{"formula": "Re3ON", "sg": "R-3m", "xc": "r2SCAN meta-GGA", "density [g/cm³]": 16.49, "energy above competing phases [meV/atom]": 161, "cohesive energy [eV/atom]": 6.45, "states at Fermi level [per eV per atom]": 0.28}